Calculated properties

compound, system, theory, remark, estimated outward kinetic energy of the ejected HfF3(OH) after a recoil of 14.12 eV [eV]
"fluorinated monoclinic HfO2(001), with 7.6 bridging F per nm², then modified (added HF: 0.9 per nm²)", "recoil ejection of HfF from the surface, outward-normal kick to the whole HfF group, 4 Hf-O and 2 Hf-F bonds to the surface, Hf 1.74 Å below the highest atom, 1.06 nm² cell, 0 K", r²SCAN molecular dynamics, "not checked against measurements; may be off, as the trajectory didn't conserve energy well", 1.75